Computed values

LuCa2SbO6 in C2/m, #12 | HSE06 | calculated bandgap energy 5.5 eV
PrP5O14 in P21/c, #14 | HSE06 (remark: 4f levels left out) | calculated bandgap energy 7.5 eV